Simulation summary

formula; case; method; remark; result
amorphous Al2O3 with 7.2 F per nm²; etch step *AlF + HF(g) → *AlF-F + H (on 1 O) (HF splitting its H-F bond), at a site with one Al that starts bonded to F at 1.78, O at 1.80, O at 1.88, O at 1.88 and O at 1.88 Å, 1.11 nm² cell; r2SCAN+rVV10; "not checked against measurements; one patch of a glass that a learned potential made; one site of one small amorphous model; the surface is metastable, as it has a lower form"; adsorption energy before reaction (negative if bound) -1.01 eV
α-cristobalite SiO2(101) with 4.9 single silanols per nm²; "etch step (*O)2GeF2 + HF(g) → (*O)GeF3 + *OH (HF breaking the Ge-O back bond; once the site has reacted with 1 HF; Ge in place of the reacting Si atom), 1.63 nm² cell"; RPBE//r2SCAN+rVV10; not checked against measurements; "adsorption energy before reaction (negative if bound) -0.32 eV; reaction energy (from the separated reactants to the product) 0.09 eV"
Si(100)(2×1) with two Cl atoms per dimer (one on each Si); "etch step Cl2(g) → Cl (on the site's neighbour Si) + Cl (on the site's own Si), with the surface's Si-Si (the named bond) parted (the first reaction of Cl2 near the Si-Si dimer bond of (*O)(*Si)(*SiCl)SiCl; O inserted in one of its back bonds), simulation box with 1.18 nm² in-plane area"; HSE06-D3(BJ)//r2SCAN+rVV10 with a ωB97M-V cluster correction; not checked against measurements; "adsorption energy before reaction (negative if bound) -0.18 eV; reaction energy (from the separated reactants to the product) -2.47 eV"
Si0.5Ge0.5(100)-(2×1) with its dimer atoms each bearing one F; "etch step F2(g) → F (on a further Ge) + F (on a further Si), with the surface's Ge-Si parted (the first reaction of F2 near the Si-Ge back bond of (*Ge)SiF3; once the site has reacted with 2 F2), at a site where one Ge atom starts bonded to Si at 2.36, Ge at 2.43, Ge at 2.44, Ge at 2.45 Å, 1.22 nm² cell"; RPBE//r2SCAN+rVV10; "not checked against measurements; one random arrangement of the alloy"; "adsorption energy before reaction (negative if bound) 0.12 eV; reaction energy (from the separated reactants to the product) -6.37 eV"
Ge(100)(2×1) with two H atoms per dimer (one on each Ge); etch step (*Ge)2(*GeH)GeF + HF(g) → (*Ge)(*GeH)GeF2 + *GeH (HF breaking the Ge-Ge back bond), simulation box with 1.28 nm² in-plane area; HSE06-D3(BJ)//r2SCAN+rVV10 with a ωB97M-V cluster correction; not checked against measurements; "adsorption energy before reaction (negative if bound) -0.51 eV; reaction energy (from the separated reactants to the product) 0.07 eV"
β-Si3N4(0001) (θ_F = 6.0 nm⁻², θ_NH = 6.0 nm⁻²); ligand transfer F* + Sn(acac)2 → acac* + SnF(acac), which hands acac to a top Si atom (originally bonded to 3 N and 1 F), periodic surface cell, 1.50 nm² in area; r2SCAN+rVV10; not checked against measurements; "adsorption energy before reaction (negative if bound) -0.73 eV; reaction energy (from the separated reactants to the adsorbed products, before desorption) -0.27 eV; reaction energy (from the separated reactants to the separated products, in the surface's lowest form found) 0.38 eV"